amorphous SiO₂ with one OH group per six Si atoms (Si₃₆O₇₅H₆ model), reaction Si-OH + NH3 → Si-NH2 + H2O of one molecule with one Si-OH bond, at one 1.61 Å bond picked for a low transition state, with the attacked Si bonded to 4 O, and the leaving O to 1 H and 1 Si at an angle of 125° to the bond; transition-state theory on r2SCAN+rVV10 (remark: not checked against measurements; the glass is a bond-switching model; other bonds change too; rough, as the saddle's unstable mode wasn't resolved; no tunnelling or back reaction); log10 of the reaction rate per bond in s⁻¹ at 400 °C, in equilibrium with the gas at 1 bar -3.3; log10 of the reaction rate per bond in s⁻¹ at 900 °C, in equilibrium with the gas at 1 bar 0.1